First-principles data

HSE gives a defect pair of a Sc-on-Hf substitution and interstitial Cu in monoclinic HfO2 [P21/c, No. 14] (charge -1, spin 1/2, about C1 symmetry, nucleus: O with 1 Cu at 1.94 Å, 2 Hf at 2.09 to 2.13 Å and 1 Sc at 2.14 Å, 1.94 Å from the atom with the most spin) (remark: this charge is never the stable one) an isotropic ¹⁷O hyperfine coupling a of -24.7 MHz, an axial ¹⁷O hyperfine coupling b (A∥ = a + 2b) of -11.2 MHz, a quadrupole coupling eQVzz/h of ¹⁷O of -2.15 MHz, a field-gradient asymmetry η of 0.46, a net spin on the atom (in its Voronoi cell) of 0.067 electrons and a net s spin on the atom (in its PAW sphere) of 0.003 electrons.

DD-PBE0 on HSE06 geometries gives Si on Ge's site next to a vacancy of O in rutile GeO2 [P42/mnm] (charge +1, spin 1/2, about C2v symmetry, nucleus: O with 3 Ge at 1.87 to 1.93 Å, 1.87 Å from the atom with the most spin) (remark: this charge is never the stable one) an isotropic ¹⁷O hyperfine coupling a of -164 MHz, an axial ¹⁷O hyperfine coupling b (A∥ = a + 2b) of -15.8 MHz, a quadrupole coupling eQVzz/h of ¹⁷O of 8.98 MHz and a net spin on the atom (in its Voronoi cell) of 0.107 electrons.

PBEsol on HSE06 geometries gives an Ir-on-Ti substitution in rutile TiO2 [P42/mnm, No. 136] (charge +2, spin 3/2, about D2h symmetry, nucleus: O with 1 Ir at 1.90 Å and 2 Ti at 2.06 Å, 1.9 Å from the atom with the most spin, mean of 4 alike) an isotropic ¹⁷O hyperfine coupling a of -2.56 MHz, an axial ¹⁷O hyperfine coupling b (A∥ = a + 2b) of 6.85 MHz, a quadrupole coupling eQVzz/h of ¹⁷O of -3.38 MHz and a net spin on the atom (in its Voronoi cell) of 0.260 electrons.

PBEsol on HSE06 geometries predicts that a defect pair of a N-on-O substitution and a N-on-O substitution in rutile SnO2 (charge 0, spin 1, about C2h symmetry, nucleus: O with 3 Sn at 2.06 to 2.08 Å, 2.92 Å from the atom with the most spin, mean of 4 alike) has an isotropic ¹⁷O hyperfine coupling a of -0.51 MHz, an axial ¹⁷O hyperfine coupling b (A∥ = a + 2b) of -2.73 MHz, a quadrupole coupling eQVzz/h of ¹⁷O of 5.96 MHz and a net spin on the atom (in its Voronoi cell) of 0.035 electrons.

DD-PBE0 on HSE06 geometries gives a defect pair of a C-on-O substitution and a Zn-on-Al substitution in alpha-Al2O3 (charge 0, spin 1/2, about C1 symmetry, nucleus: O with 4 Al at 1.83 to 1.98 Å, 2.5 Å from the atom with the most spin) (remark: this charge is never the stable one) an isotropic ¹⁷O hyperfine coupling a of -23.7 MHz, an axial ¹⁷O hyperfine coupling b (A∥ = a + 2b) of -9.02 MHz, a quadrupole coupling eQVzz/h of ¹⁷O of 2.67 MHz and a net spin on the atom (in its Voronoi cell) of 0.052 electrons.

r²SCAN on HSE06 geometries predicts that Te on O's site in beta-Ga2O3 [C2/m] (charge +1, spin 1/2, on the O site with 3 Ga at a mean 1.91 Å, about Cs symmetry, nucleus: O with 3 Ga at 1.85 to 1.94 Å, 3.26 Å from the atom with the most spin, mean of 2 alike) (remark: this charge is never the stable one; in a test radical the isotropic part was over 25% off the all-electron value) has an isotropic ¹⁷O hyperfine coupling a of -18.1 MHz and an axial ¹⁷O hyperfine coupling b (A∥ = a + 2b) of -4.73 MHz.

DD-PBE0 on HSE06 geometries gives a defect pair of a Ga-on-Mg substitution and a Li-on-Mg substitution in rock-salt MgO (charge -1, spin 1/2, about C2v symmetry, nucleus: O with 5 Mg at 2.02 to 2.10 Å, 2.34 Å from the atom with the most spin, mean of 2 alike) (remark: this charge is never the stable one) an isotropic ¹⁷O hyperfine coupling a of -130 MHz, an axial ¹⁷O hyperfine coupling b (A∥ = a + 2b) of -11.9 MHz, a quadrupole coupling eQVzz/h of ¹⁷O of -0.13 MHz and a net spin on the atom (in its Voronoi cell) of 0.086 electrons.

r²SCAN on HSE06 geometries gives a defect pair of a Ga-on-In substitution and a Mo-on-In substitution in c-In2O3 (charge +2, spin 1/2, on the In site with 6 O at a mean 2.19 Å and the In site with 6 O at a mean 2.19 Å, about C1 symmetry, nucleus: O with 1 Mo at 1.94 Å and 3 In at 2.25 to 2.36 Å, 1.94 Å from the atom with the most spin) (remark: in a test radical the isotropic part was over 25% off the all-electron value) an isotropic ¹⁷O hyperfine coupling a of -7.68 MHz and an axial ¹⁷O hyperfine coupling b (A∥ = a + 2b) of -7.18 MHz.

r²SCAN on HSE06 geometries gives a defect pair of a N-on-O substitution and a N-on-O substitution in ZrHfO4 [Pc, No. 7] (polar orthorhombic phase, Hf and Zr in alternate (001) planes, charge +1, spin 1/2, on the O site with 1 Hf and 2 Zr at a mean 2.11 Å and the O site with 1 Hf and 2 Zr at a mean 2.11 Å, about C1 symmetry, nucleus: O with 2 Zr at 2.11 to 2.34 Å and 2 Hf at 2.14 to 2.16 Å, 2.53 Å from the atom with the most spin) (remark: in a test radical the isotropic part was over 25% off the all-electron value) an isotropic ¹⁷O hyperfine coupling a of -5.22 MHz and an axial ¹⁷O hyperfine coupling b (A∥ = a + 2b) of -1.76 MHz.

PBEsol on HSE06 geometries gives a Mo-on-Ti substitution in antiferrodistortive TiSrO3 (charge 0, spin 1, about C4h symmetry, nucleus: O with 2 Ti at 1.92 to 1.98 Å and 3 Sr at 2.75 to 2.77 Å, 4.37 Å from the atom with the most spin, mean of 8 alike) (remark: some of the distortion may be the host's own) an isotropic ¹⁷O hyperfine coupling a of 0.16 MHz, an axial ¹⁷O hyperfine coupling b (A∥ = a + 2b) of -0.18 MHz, a quadrupole coupling eQVzz/h of ¹⁷O of -0.50 MHz and a net spin on the atom (in its Voronoi cell) of 0.004 electrons.

DD-PBE0 on HSE06 geometries predicts that a defect pair of an Al-on-Si substitution and interstitial H in zircon-type ZrSiO4 (charge +1, spin 1/2, about C1 symmetry, nucleus: O with 1 Si at 1.64 Å and 2 Zr at 2.19 to 2.32 Å, 2.79 Å from the atom with the most spin) has an isotropic ¹⁷O hyperfine coupling a of -4.04 MHz, an axial ¹⁷O hyperfine coupling b (A∥ = a + 2b) of -4.06 MHz, a quadrupole coupling eQVzz/h of ¹⁷O of -2.33 MHz and a net spin on the atom (in its Voronoi cell) of 0.021 electrons.

PBEsol on HSE06 geometries gives Ru on Zr's site in monoclinic ZrO2 [P21/c] (charge +1, spin 3/2, about C1 symmetry, nucleus: O with 1 Ru at 1.87 Å and 2 Zr at 2.15 to 2.23 Å, 1.87 Å from the atom with the most spin) an isotropic ¹⁷O hyperfine coupling a of -3.27 MHz, an axial ¹⁷O hyperfine coupling b (A∥ = a + 2b) of 6.24 MHz, a quadrupole coupling eQVzz/h of ¹⁷O of -3.81 MHz and a net spin on the atom (in its Voronoi cell) of 0.232 electrons.